{"compound": "isolated slab with 8 metal-atom layers built from bulk ferroelectric Pca21 HfO2 in the (101) orientation", "system": "[001] polar axis, 1×2 in-plane cell, 1 OH⁻ per 73 Å² cell bound to the positive side, each balanced by one H⁺ bound to the negative side", "method": "r2SCAN+rVV10", "remark": "not checked against measurements", "mean bond length of oxygen with 2 cation neighbours on the negatively polarised face [Å]": 1.98, "average Bader charge of O bonded to 2 cations at the negative polar face [e]": -1.24, "mean bond length of oxygen with 3 cation neighbours on the negatively polarised face [Å]": 2.12, "average Bader charge of O bonded to 3 cations at the negative polar face [e]": -1.31, "d_avg(OH–cation) for 2-fold coordination at the negative polar surface [Å]": 2.22, "average QTAIM charge of OH with 2 cation neighbors at the surface with negative polarization charge [e]": -0.70}
{"compound": "a free-standing (001) film of 6 cation layers cut from polar orthorhombic (Pca21) Hf0.5Zr0.5O2", "system": "polar axis c, Hf and Zr in alternate planes, at -1.5% biaxial strain, with 1 × (OH⁻ added on the positive face and H⁺ added on the negative face) per 26 Å² cell", "method": "r2SCAN+rVV10", "remark": "not checked against measurements", "average bond length of 2-fold coordinated O at the positive polar surface [Å]": 1.99, "mean Bader charge of 2-coordinate oxygen at the positively polarised face [e]": -1.29, "average bond length of 4-fold coordinated O at the positive polar surface [Å]": 2.19, "mean Bader charge of 4-coordinate oxygen at the positively polarised face [e]": -1.36, "mean length of the bonds from OH to its 2 coordinating metal ions at the positive polar termination [Å]": 2.22, "mean q_Bader of OH bound to 2 cations (P+ surface) [e]": -0.70}